NbWS4 [Cm] by DFT-PBEsol -> density of states within about 0.2 eV of the Fermi energy 0.451 states/eV per atom
ordered Ga0.125Al0.875N [#25], under uniaxial strain of +0.5% in the [001] direction by r²SCAN+D4 -> atomic volume 10 Å3/atom
ordered InP0.2As0.8 [#82], (001) biaxial strain, ε = -1% by GFN1-xTB (tight binding) -> energy difference ΔE with respect to the unstrained lattice 0.849 meV/atom, mean in-plane stress (negative in compression) -0.506 GPa
Sc2BiFeO6 [#8], (001) biaxial strain, ε = +2% by LAK -> net spin moment 0.5 μ_B/atom
HfSnSeS3, sheet, +1.6% uniaxial strain in its plane, at right angles to a shortest lattice vector by PET-OMat-S (machine-learned potential) -> energy difference ΔE with respect to the unstrained lattice 1.750 meV/atom, uniaxial stress (tension positive) 0.861 N/m
CaSn3O4 [#8], at a pressure of 2 GPa by r²SCAN+rVV10 -> electron effective mass 1.34 m0
TaVS5 [#65] by LAK -> calculated band gap 0.0 eV
Ba2InNiO5 [#69] by PBE+U -> calculated lowest unoccupied minus highest occupied band energy on the Brillouin-zone sampling grid (can exceed the band gap, 0 if smaller than 0.1 eV) 0.00 eV